Simulation summary

CaCu4Cd (space group F-43m), on the lattice of CaCu4In
functional: r²SCAN
remark: without LO-TO splitting
highest-frequency Γ mode without LO–TO splitting: 244 1/cm

Mg3CuAl3Ge2 (space group P-62m)
functional: PBEsol
electronic density of states near the Fermi level (within about 0.2 eV): 0.303 states/eV per atom
arithmetic mean of the Voigt and Reuss shear moduli: 43.06 GPa
E_VRH: 108.2 GPa
single-crystal elastic constant C11: 139.5 GPa
single-crystal elastic constant C12: 49.73 GPa
single-crystal elastic constant C13: 36.74 GPa

Yb2AgPtSb2 (space group P-4m2)
functional: optB86b-vdW
remark: doubtful
electronic density of states near the Fermi level (within about 0.4 eV): 0.432 states/eV per atom

In2Al2PSb3 (space group R3m)
functional: PBEsol
lowest zone-centre optic mode frequency (negative when imaginary): 27.86 1/cm
mean phonon thermal conductivity κph at a temperature of 300 K: 5.878 W/m-K
in-plane (⊥ c) lattice thermal conductivity at 300 K: 7.199 W/m-K
mean phonon thermal conductivity κph at 300 K, excluding phonon-isotope scattering: 5.905 W/m-K

KTaF6 (space group P4_2/mcm, #132)
functional: evGW0@PBEsol
calculated energy band gap: 11.84 eV

Hf2Sn3S4Se6 (space group P3m1, #156)
functional: rVV10
bulk modulus K: 36 GPa

YPd6Al (space group P4/mmm, #123)
functional: r²SCAN
calculated density: 9.872 g/cm^3
average nearest-neighbor distance: 2.736 Å
cell length a: 4.043 Å
cell length c: 7.762 Å
mean distance d_avg of the 12 nearest atoms from the Al site: 2.750 Å

Cu2GaBS4 (space group I-42m, #121)
functional: PBEsol
lowest zone-centre optic mode frequency (negative when imaginary): 97.34 1/cm